First-principles data

crystal & symmetry & case & functional & remark & m_e* [m_0] & experimental value \\
\hline
monoclinic WO3 & #14 & +1.2% shear, axes [010] and [100] & PBEsol & doubtful: the cells may differ in a second way, such as a distortion that only some of them made, so their differences needn't come from the stated change & 0.40 & unstrained WO3 (P21/c): electron mass = 0.9 m_e (298 K, approximate value) \\
GeHfO4 & #4 & - & PBE & - & 0.74 & - \\
Os2Si3 & #60 & ε_biax = +3% in the (001) plane & PBEsol & - & 0.45 & - \\
Ga3P2As & #156 & ε_biax = +0.8% in the (0001) plane & PBE+D3 & - & 0.20 & - \\
CaCl2 & #225 & - & PBEsol & doubtful & 0.77 & - \\
CsKY2Cd2N4 & #121 & - & PBEsol & doubtful: the gap is so narrow that the bands may be inverted & 0.24 & - \\
MgHf2O5 & #63 & [001] axis strained uniaxially by +2.25% & PBEsol & - & 0.46 & - \\
B2NP & P3m1 & - & r2SCAN & - & 0.41 & - \\